## polar dissociation of an isolated In(OH)2 molecule to In(OH)⁺ and OH⁻ by electron impact
PBE0-D3(BJ)//ωB97X-D3(BJ) results
remark: not checked against measurements
thermochemical threshold at 0 K: 9.11 eV

## InGaZnO4 in a low-density amorphous state at 4.75 g/cm³, In atom (with a share of the trapped electrons; neighbours O at 2.17, 2.20 and 2.20 Å; nearest metal Zn at 2.54 Å; 2.87 Å from the defect) at an O vacancy (charge 0; the missing O was bonded to 2 In, 1 Ga and 1 Zn; nearest metals Ga at 2.0 Å, Zn at 2.5 Å, In at 2.6 Å, In at 2.9 Å and Zn at 3.3 Å)
HSE06 on r2SCAN geometries results
remark: such values missed their lab check, which had only other elements; a learned potential made the glass
¹¹⁵In nuclear quadrupole coupling constant (C_Q): -317 MHz
electric field gradient asymmetry parameter: 0.74

## hydroxylated (101) surface of α-cristobalite SiO2, 4.9 OH nm⁻², all single silanols, reaction O-Hf(NEt2)3* + H2O + H2O → O-Hf(NEt2)2(OH)* + HNEt2 + H2O (co-reactant's ligand exchange; following O-H* + Hf(NEt2)4 → O-Hf(NEt2)3* + HNEt2; the grafted Hf is bonded to one O and one OH of the surface), cell cross-section 1.63 nm² parallel to the surface
ωB97M-V//r2SCAN+rVV10 results
remark: not checked against measurements; other bonds change too
E_rxn (separated products vs. separated reactants): -1.42 eV
reaction energy from separated reactants to adsorbed products, before desorption: -2.03 eV
E(both gaseous products desorbed) − E(both adsorbed): 0.61 eV

## gas-phase dissociation BHEt → BEt + H
B2GP-PLYP-D3(BJ)//ωB97X-D3(BJ) results
remark: not checked against measurements
BDE at 0 K: 3.26 eV